Computed values

## ReB₂/Si (111) contact
r²SCAN with HSE06 band edges results
remark: this method failed its lab check
electron injection barrier: 0.86 eV
hole injection barrier: 0.26 eV

## cubic SrF₂ (110) grown on bcc Ta (110)
r²SCAN+rVV10 results
remark: this method missed its lab check
static dielectric constant ε⊥ of the film perpendicular to its plane: 6.41